Simulation summary

amorphous InGaZnO4, O atom (bonded to 2 In and 2 Zn; 2.78 Å from the defect) at interstitial H (charge +1; as a hydroxyl; nearest metals Ga at 2.4 Å, Zn at 2.5 Å, Zn at 2.7 Å, Zn at 2.8 Å and Ga at 2.9 Å)
functional: r²SCAN
remark: not checked against measurements; a learned potential made the glass; includes a lasting rearrangement of the glass; without the cell's charged background, about 0.2 eV higher per unit of positive charge; with the core hole its sign may differ
initial-state oxygen 1s core-electron binding energy minus its mean value in the film without defects: -0.57 eV
defect-induced initial-state shift in the O 1s binding energy of the same atom: -0.28 eV